DFT results

At the WC level, Ag$_{2}$AsSbSe$_{2}$ (space group Pmn2$_{1}$) shows a calculated band gap of 0.00 eV.

According to PBEsol+DMFT, ScRh2Pt2In3 (space group Cm) has a calculated band gap of 0.00 eV.

At the PBEsol level, Ag$_{2}$S$_{3}$Sc$_{2}$Se$_{5}$Ti$_{2}$ (space group Cm) shows a calculated band gap of 0.00 eV.

According to PBEsol, Ga$_{4}$Mn$_{3}$(0001) surface (space group R$\bar{3}$m) (6.5 Å film) has a calculated band gap of 0.00 eV.

At the r²SCAN+SOC level, Bi$_{2}$Ca$_{3}$Sb(10$\bar{1}$0) surface (space group P6$_{3}$/mcm) (21.5 Å film) shows a calculated band gap of 0.00 eV.

At the PBEsol level, the (110) surface of ScZrRuGa (space group P4mm) (11.5 Å film) shows a calculated band gap of 0.00 eV.

According to HSE06, As$_{2}$Pd$_{8}$Sn(100) surface (space group P$\bar{1}$) (8.9 Å film) has a calculated band gap of 0.00 eV.

According to HSE06, IrPZr(10$\bar{1}$0) surface (space group P$\bar{6}$2m) (22.1 Å film) has a calculated band gap of 0.00 eV.